LaInBi2 [P4/mmm] | r²SCAN+rVV10 | unscreened plasma energy of free electrons 4.62 eV | least unscreened plasma energy over polarisations 4.01 eV | lowest plasmon 10.95 eV | plasmonic quality −ε1/ε2 at 633 nm 0.28 | sunlight absorbed by an opaque piece 38 % | daylight through a 10 nm film 30 %
monoclinic Ca8NiCu2 [C2/m] | r²SCAN+rVV10 | reflectance (450 nm) 57 % | reflectance (550 nm) 68 % | reflectance (633 nm) 70 % | reflectance (650 nm) 70 %
orthorhombic Nb2Ru3Zn [Cmmm] | r2SCAN (remark: metallic, and in good metals electrons carry most of the heat) | bulk over shear modulus 2.35 | longitudinal sound speed 6.03 km/s | transverse sound speed 3.14 km/s | mean sound speed 3.52 km/s | Debye temperature 425 K | minimum lattice thermal conductivity 1.1 W/(m K)
Cs2PtI2Cl4 [I4/mmm] | r²SCAN+rVV10 | formation energy -1.35 eV per atom